Calculated properties

Q: What does DFT (r2SCAN) give for La,Y-codoped polar orthorhombic (Pca2_1) Hf$_{0.5}$Zr$_{0.5}$O$_{2}$ with La on 6.25% and Y on 6.25% of the cation sites and compensating vacancies on 3.12% of the O sites (zero stress, one Hf$_{14}$Zr$_{14}$La$_{2}$Y$_{2}$O$_{62}$ special quasirandom structure (SQS)) (remark: not checked against measurements)?
A: The a-axis length is 5.290 Å, the cell length b is 5.108 Å and the lattice constant c is 5.163 Å.